First-principles data

Task: estimate the PBEsol result for CeRh6Si4 (space group P-6m2).
Answer: energy to promote an f electron to empty band states (Hubbard-I limit) 1.2 eV

Q: What does PBEsol give for EuPd3 (space group Pm-3m)?
A: The energy to promote an f electron to empty band states (Hubbard-I limit) is 6.0 eV.

Task: estimate the PBEsol result for uranium oxyselenide (space group P4/nmm).
Answer: energy to promote an f electron to empty band states (Hubbard-I limit) 4.9 eV

Q: What does PBEsol give for NpPd5Al2 (space group I4/mmm)?
A: The energy to promote an f electron to empty band states (Hubbard-I limit) is 0.6 eV.